Simulation summary

## α-cristobalite SiO₂(101) slab bearing 4.9 single silanols (≡Si-OH) per square nanometer of surface, band of the O-H stretch of OH bonded to Si (one mode per cell) at the reacting site before the step O-SiMe3* + Si2Cl6 → O-Si(SiCl3)Cl2* + SiMe3Cl (earlier: SiMe3(NMe2) binds at O-H and loses NMe2 as HNMe2; SiCl3 = trichlorosilyl), computational cell 1.6 nm² in area
PBEsol results
remark: such values missed their lab check in r2SCAN+rVV10
wave number (harmonic): 3651 1/cm

## amorphous HfO2 with 6.7 OH per nm², band of the bend of OH bonded to two Hf (the highest in wavenumber of 5 such; one mode per cell) at the reacting site before the step O-HfCl3* + H2O → O-HfCl2(OH)* + HCl (earlier: HfCl4 binds at O-H and loses Cl as HCl), 1.2 nm² cell
PBEsol results
remark: such values missed their lab check in r2SCAN+rVV10; one small patch, and a learned potential made the glass
wave number (harmonic): 1299 1/cm

## NH₂/NH-terminated β-Si₃N₄(0001) (6.0 NH₂ nm⁻², 6.0 NH nm⁻²), band of the rock of NH2 bonded to Hf and Si (mixed with the twist of NH2 bonded to Hf and Si; one mode per cell) at the reacting site before the step N-H* + N-HfCl3* → (N)2HfCl2* + HCl (earlier: HfCl4 binds at N-H and loses Cl as HCl), computational cell 1.5 nm² in area
r2SCAN+rVV10 results
remark: such values missed their lab check in r2SCAN+rVV10
wave number (harmonic): 852 1/cm

## clean W(110), band of the Hf-Cl stretch of Cl bonded to Hf (one mode per cell) at the reacting site after the step HfCl4 → HfCl3* + Cl*, computational cell 1.1 nm² in area
rev-vdW-DF2 results
remark: such values missed their lab check in r2SCAN+rVV10; the product may have lower forms
wave number (harmonic): 356 1/cm

## otherwise hydrogen-covered silicon (110) face, band of the antisymmetric C-H stretch of CH3 bonded to Si (2 modes per cell) at the reacting site after the step SiH3CH3(g) → SiH2CH3* + H* (at two bonded surface atoms (bare Ge and bare Ge)), computational cell 1.3 nm² in area
PBEsol results
remark: the product may have lower forms
harmonic band position averaged over modes with intensities as weights: 3042 1/cm

## amorphous InGaZnO₄ surface with 6.9 OH groups per nm², band of the bend of OH bonded to Ga and In (the higher in wavenumber of 2 such; one mode per cell) at the reacting site after the step O-AlCl2* + H2O → O-AlCl(OH)* + HCl (earlier: AlCl3 monomer binds at O-H and loses Cl as HCl), computational cell 1.2 nm² in area
rev-vdW-DF2 results
remark: such values missed their lab check in r2SCAN+rVV10; one small patch, and a learned potential made the glass; the product may have lower forms
wave number (harmonic): 1104 1/cm

## zinc-blende SiGe [F-43m], Ga on Si's site next to P on Ge's site, an ordered alloy, charge 0, C3v symmetry, local vibrational mode: the highest of 4, 2-fold degenerate
RPBE at r2SCAN's lattice results
harmonic mode frequency ω (64-site supercell, Brillouin zone sampled at one point): 432 1/cm

## clean Ru(0001), band of the C-O stretch of CO bonded to W (the lower in wavenumber of 2 such; 2 modes per cell) at the reacting site before the step W(CO)5* → W(CO)4* + CO* (earlier: W(CO)6 dissociates at its bond to CO), computational cell 1.0 nm² in area
rev-vdW-DF2 results
remark: such values missed their lab check in r2SCAN+rVV10
harmonic band position averaged over modes with intensities as weights: 1995 1/cm

## CuAu-type In₀.₅Ga₀.₅As, S(As)-Hᵢ associate, In and Ga in alternate (001) planes (the real alloy is mostly random), charge 0, Cs symmetry, local vibrational mode: the 2nd highest of 5, a bend or wag of H across its bond to Ga
PBEsol at r2SCAN's lattice results
harmonic mode frequency ω (64-site supercell, Brillouin zone sampled at one point): 731 1/cm